Calculated properties

GGA-PBEsol predicts that monoclinic ScVMo2 (P2/m) has a formation energy per atom of 0.12 eV/atom.
PBE+D3 predicts that orthorhombic InGa3P4 (Amm2) has a formation energy per atom of -0.41 eV/atom.
r²SCAN+rVV10+SOC gives orthorhombic Cs2Pb2Cl3Br3 (Pmmm) (remark: doubtful: it includes the strain energy of another functional's geometry) a formation energy per atom of -1.67 eV/atom.
SevenNet-l3i5+D3(BJ) (machine-learned potential) predicts that rhombohedral Cd3Mg4S4Se3 (R3m) has a formation energy per atom of -1.04 eV/atom.